Calculated properties

- reaction of adsorbed NH3 with adsorbed F to give adsorbed NH2 and HF on silicon-terminated IrSi(011) (lattice constants b < a < c): harmonic transition-state theory on r2SCAN+rVV10//rev-vdW-DF2 (remark: the same calculation in rev-vdW-DF2 missed its lab check on barriers; no saddle was found on the path) log10 of the site-normalized forward rate constant in s⁻¹ at unit coverages, 200 °C -5.1, log10 of the site-normalized forward rate constant in s⁻¹ at unit coverages, 300 °C -2.0, log10 of the site-normalized forward rate constant in s⁻¹ at unit coverages, 400 °C 0.2
- bare α-Al2O3(0001), etch step *OH + *OH → *O + H2O(g) (H2O forming from OH and a neighbouring OH; once the site has reacted with 2 HF), 1.37 nm² cell: transition-state theory on r2SCAN+rVV10 (remark: not checked against measurements; the initial surface may have a lower form; the products lie above the transition state) log10 k for crossing the barrier at 25 °C (k in s⁻¹) -12.1, log10 k for crossing the barrier at 250 °C (k in s⁻¹) -1.0, log10 k for crossing the barrier at 600 °C (k in s⁻¹) 4.9
- α-quartz silica, C_{Si}-H_{i} associate, charge +1, C1 symmetry, local vibrational mode: the highest of 6, mainly a stretch of O-H: r2SCAN meta-GGA deuterium isotopic shift Δν in the harmonic approximation (D substituted for the defect H) -1002.5 cm-1, harmonic frequency ratio r = ω(H)/ω(D) for deuterium substitution of the defect's hydrogen 1.373, ¹⁶O → ¹⁸O isotope shift of the harmonic frequency for an O atom 0.97 Å from the defect H atom -12.0 cm-1
- amorphous indium zinc oxide (In:Zn = 1:1 in atomic ratio) with interstitial hydrogen, avg. over sites: DD-PBE0 (remark: a learned potential made the glass; not checked against measurements; leaves out levels buried in the valence band, so may be too shallow; some of its traps are shallow in r2SCAN, and may ionise in a larger cell) filled Kohn-Sham defect level relative to the conduction band minimum (charge -1, as a hydroxyl beside two trapped electrons) -1.17 eV
- the gas-phase reaction GaH2(NHtBu) → GaH2(NH2) + Me2C=CH2: ωB97M(2)//PBE0-D3(BJ) (remark: not checked against measurements) ΔH‡ (298 K), one step 312.7 kJ/mol
- the aqueous cleavage of the Si-H bond of Si(OH)F2-H by water, 3 further explicit waters, in pure water, associative path: r2SCAN-D4/SMD//B3LYP-D4 (remark: this method missed its lab check; the change with temperature is unreliable) log10 of the pseudo-first-order Eyring rate constant per bond in s⁻¹ at 80 °C in pure water 3.8, log10 of the pseudo-first-order Eyring rate constant per bond in s⁻¹ at 160 °C in pure water 4.1
- gaseous PH(NH2), name: amidohydridophosphorus: binary-encounter-Bethe (BEB) theory on Hartree-Fock orbitals with an ωB97M-V threshold (remark: not checked against measurements; a structure keeps a stray imaginary mode) ⟨σ_ion v⟩ for Maxwellian electrons at kT_e = 2 eV 5.1e-16 m³/s, ⟨σ_ion v⟩ for Maxwellian electrons at kT_e = 3 eV 2.8e-15 m³/s, ⟨σ_ion v⟩ for Maxwellian electrons at kT_e = 5 eV 1.3e-14 m³/s, ⟨σ_ion v⟩ for Maxwellian electrons at kT_e = 10 eV 5.7e-14 m³/s
- bcc Mo(110) / 7.5 F atoms per nm² / CsCl-type NiAl(110) junction, listed bottom to top, common cell with 9:6 surface unit cells, peak strain 2.5%, successive crystals' close-packed directions rotated 16°: r2SCAN meta-GGA (remark: an idealized interface; a lower structure may exist) minimum F-Al internuclear distance 1.76 Å, minimum F-Ni internuclear distance 2.84 Å, minimum F-Mo internuclear distance 2.19 Å
- a-InGaZnO (In:Ga:Zn = 2:3:1), O atom (bonded to 2 In, 1 Ga and 1 Zn; 3.24 Å from the defect) at an O vacancy (charge 0; the missing O was bonded to 2 In and 1 Ga; nearest metals In at 2.2 Å, In at 2.3 Å, Ga at 2.9 Å, In at 3.0 Å and Zn at 3.4 Å): HSE06 on r2SCAN geometries (remark: such values missed their lab check; a learned potential made the glass; it may ionize in a larger cell) ¹⁷O quadrupolar coupling constant C_Q -3.25 MHz
- Mg at the Σ11 (113)[1-10] symmetric tilt grain boundary of fcc Rh, solute concentration at the boundary of 1 atom/0.84 nm²: RPBE (remark: only its sign in r2SCAN was checked against measurements) Rice-Wang change in cleavage work per impurity atom (negative when embrittling), impurity left in place on cleavage -0.47 eV
- gas-phase dissociative ionization e⁻ + Zr(allyl)Cl3 → Zr(allyl)Cl2⁺ + Cl + 2 e⁻: B2GP-PLYP-D3(BJ)//ωB97X-D3(BJ) (remark: not checked against measurements) thermochemical threshold Eth(0 K) 11.35 eV
- the reaction NH* → H* + N* on Si-terminated ZrSi2(021) (axes c < a < b): harmonic transition-state theory on r2SCAN+rVV10//rev-vdW-DF2 (remark: the same calculation in rev-vdW-DF2 missed its lab check on barriers) log10(kf/s⁻¹) at 200 °C -1.6, log10(kf/s⁻¹) at 300 °C 1.0, log10(kf/s⁻¹) at 400 °C 2.9, log10 of the reverse rate constant in s⁻¹ at 300 °C, per site at unit coverages 0.3
- CH2CCCCH* → CHCCCCH* + H* on Mo(110): optB88-vdW//rev-vdW-DF2 (remark: the same calculation in rev-vdW-DF2 missed its lab check) activation energy from the adsorbed reactant 0.67 eV
- the reaction H2O* + Cl* → HCl* + OH* on Si-terminated tetragonal MoSi2(112): harmonic transition-state theory on rev-vdW-DF2 (remark: this method missed its lab check on barriers) log10 of the reverse rate constant in s⁻¹ at 300 °C, per site at unit coverages 12.1
- product complex of the gas-phase reaction Hf(CH3O)(MeCp)2(CH3) + Si(NH2)4 → Hf(NHSi(NH2)3)(CH3O)(MeCp)(CH3) + MeCpH, singlet; second reactant: a molecular model of an amino group; surface modeled: silicon nitride; MeCpH: 1-methylcyclopentadiene: ωB97X-D3(BJ) d(Hf–C) for the bond broken by the reaction 4.15 Å, Mayer bond order (MBO) of the Hf–C bond cleaved during the reaction 0.03, d(H–N) for the bond broken by the reaction 2.66 Å, Mayer bond order (MBO) of the H–N bond cleaved during the reaction 0.00, r_Hf–N (bond formed during the reaction) 2.11 Å, Mayer bond order for the hafnium–nitrogen bond established in the course of the reaction 0.89
- H3PO4-assisted hydrolysis of the Si–H bond of the silicon cluster model SiH(SiH3)2-H in aqueous solution, 3 additional explicit water molecules, 1 M etchant, direct pathway without adduct formation: ωB97M-V/SMD//B3LYP-D4 (remark: this method missed its lab check; the change with temperature is unreliable) ΔG‡(80 °C, largest rise from reactants or any earlier minimum) 144.4 kJ/mol, base-10 logarithm of the per-bond Eyring rate in s⁻¹ at 80 °C and an etchant concentration of 1 mol L⁻¹ -8.5, ΔG‡(160 °C, largest rise from reactants or any earlier minimum) 159.9 kJ/mol, base-10 logarithm of the per-bond Eyring rate in s⁻¹ at 160 °C and an etchant concentration of 1 mol L⁻¹ -6.3
- clean ruthenium (0001) surface, reaction [C2H3O2]* + Ru(C6H6)(chd) → [C2H3O2]Ru(C6H6)* + chd (Ru(C6H6)(chd) = (benzene)(1,3-cyclohexadiene)ruthenium) at a full inhibitor layer of acetic acid (bound by AcOH → C2H3O2* + ½ H2; 7.6 per nm²), 1.57 nm² slab cell, gas phase at 10 Pa: transition-state theory on optB88-vdW//r2SCAN+rVV10 (remark: not checked against measurements; from a constrained structure, not a true saddle; the true top may be higher; with estimated vibrations) log10(net TOF / s⁻¹) at 150 °C, without competing reactions -30.2, log10(net TOF / s⁻¹) at 250 °C, without competing reactions -24.2, log10(net TOF / s⁻¹) at 350 °C, without competing reactions -20.1
- the gas-phase dissociative electron attachment e⁻ + SiH2(NEtMe) → SiH2 + NEtMe⁻: PBE0-D3(BJ)//ωB97X-D3(BJ) (remark: not checked against measurements) thermochemical threshold Eth(0 K) 2.54 eV
- non-crystalline InGaZnO4, Ga atom (bonded to 5 O; 3.59 Å from the defect) at an O vacancy holding two H (charge +2; as one H on metal and a hydroxyl; the missing O was bonded to 1 Ga and 3 Zn; nearest metals Zn at 1.8 Å, Zn at 1.9 Å, Zn at 2.7 Å, Ga at 3.1 Å and In at 3.4 Å): HSE06 on r2SCAN geometries (remark: such values missed their lab check; a learned potential made the glass) ⁷¹Ga quadrupolar coupling constant C_Q 23.5 MHz
- AuHf2 (space group I4/mmm), r²SCAN geometry: HSE06 hybrid DFT ballistic conductance per unit area across the (001) plane 0.258 ×10¹⁵ S/m², ballistic conductance per unit area across the (100) plane 0.355 ×10¹⁵ S/m², ballistic conductance per unit area across the (110) plane 0.388 ×10¹⁵ S/m², ballistic conductance per unit area across the (101) plane 0.349 ×10¹⁵ S/m², ballistic conductance per unit area across the (111) plane 0.383 ×10¹⁵ S/m²
- D019 Al3Y(0001) with 8.0 O atoms per nm², deposited at random and annealed, average of 2 samples, 137 Å² surface supercell: r2SCAN meta-GGA (remark: not checked against measurements) k∥-conserving fraction of electron reflection 0.45, fraction of electrons undergoing interband reflection 0.42
- monoclinic zirconia, ruthenium hopping between interstitial positions, path: the lowest for long-range travel within one plane, charge +1: r2SCAN meta-GGA (remark: a rival form or path lies close; the supercell may bias an open shell's anisotropy; not checked against measurements) lowest principal value of the elastic dipole difference, saddle point minus orientation-averaged ground state (positive = expansive) -4.9 eV, intermediate principal component of the activation elastic dipole, saddle point minus orientation-averaged ground state (positive if it expands the crystal) 6.5 eV, largest principal value of the saddle-point elastic dipole tensor relative to the orientationally averaged ground-state dipole tensor (positive for lattice expansion) 12.9 eV
- interstitial Na in amorphous Ta2O5, charge state q = +1, electron chemical potential at midgap, average over the cells' most stable sites: PBEsol on r2SCAN geometries (remark: not checked against measurements; a learned potential made the glass) solution energy with bulk sodium as the reference state -2.85 eV, solution energy with a gas-phase Na atom as reference -4.00 eV
- Al3Ru2 (space group I4/mmm), point defect Mg_{Al}, Al 2a site: LAK + defect scattering theory (remark: not checked against measurements) average residual resistivity per at.% over crystal directions, dilute limit 2.18 μΩ cm per at.%
- Al on the Ti site at the (131) twin boundary in C54 TiSi2, in place of one titanium atom 1.3 Å off the boundary plane, one impurity atom per 0.73 nm², indexed with a < b < c: r2SCAN meta-GGA (remark: not checked against measurements) segregation energy from substitutional solution in the TiSi2 bulk (negative when the solute is bound) -0.22 eV
- gas-phase dissociative ionization e⁻ + SiCl3(acac) → SiCl2(acac) + Cl⁺ + 2 e⁻, acac: acetylacetonato: PBE0-D3(BJ)//ωB97X-D3(BJ) (remark: not checked against measurements) thermochemical threshold Eth(0 K) 15.81 eV
- BaMg4Si3 (space group P4/mmm), r²SCAN geometry: DFT (PBEsol) average Fermi velocity 4.54 ×10⁵ m/s
- saddle point for the gas-phase MoOF4 + BCl3 → Mo(BCl2O)ClF4 addition, step 1 of 2 along the singlet reaction coordinate: ωB97X-D3(BJ) absolute value of the imaginary frequency 237 cm-1, Hirshfeld fragment charge (first reactant) -0.02 e
- gaseous SiHMe(OEt)2, name: diethoxy(methyl)silane (DEMS): ωB97X-D3(BJ) Hirshfeld charge on Si 0.45 e, Hirshfeld charge of the lone H atom attached to the central Si atom -0.09 e, methyl ligand charge (Hirshfeld) -0.07 e, Hirshfeld charge on each ethoxo ligand -0.15 e
- Si(100)-(2×1), with one Cl on each dimer atom, etch step (*O)2(*SiCl)SiCl + HCl(g) → (*O)(*SiCl)SiCl2 + *OH (HCl breaking the Si-O back bond; O inserted in two of its back bonds), 1.18 nm² cell: r2SCAN+rVV10 (remark: this method missed its lab check on barriers) energy barrier from the adsorbed reactants to the transition state 1.49 eV, transition-state energy relative to the separated reactants 1.32 eV, reverse activation energy 1.08 eV, Ea,overall (largest value of later-state energy minus earlier-state energy) 1.49 eV
- V–Tl pair (neutral atoms, isolated), lowest-energy state found, zero impact parameter, as a function of c.m. collision energy: scalar-relativistic r2SCAN (remark: not checked against measurements) minimum approach distance at an energy of 300 eV 0.886 Å, minimum approach distance at an energy of 1000 eV 0.651 Å, minimum approach distance at an energy of 3000 eV 0.4661 Å
- amorphous In-Ga-Zn oxide (In:Ga:Zn = 2:1:1), Zn atom (neighbours O at 1.92, 1.96, 2.05 and 2.16 Å; nearest metal In at 3.02 Å), defect-free, quenched sample 2: r2SCAN ΔSCF (remark: not checked against measurements; a learned potential made the glass) XPS chemical shift ΔEb of the Zn 2p level relative to its mean in the defect-free film 0.10 eV